First-principles data

Task: estimate the r²SCAN result for an In atom (bonded to 6 O; 3.14 Å from the defect) at interstitial H (charge +1; as a hydroxyl; nearest metals Zn at 2.4 Å, Ga at 2.6 Å, Ga at 2.6 Å, In at 3.1 Å and Zn at 3.2 Å) in amorphous InGaZnO₄ with a low mass density of 5.53 g cm⁻³ (remark: such values missed their lab check, which had only other elements; a learned potential made the glass).
Answer: C_Q(¹¹⁵In) 116 MHz and η_Q 0.31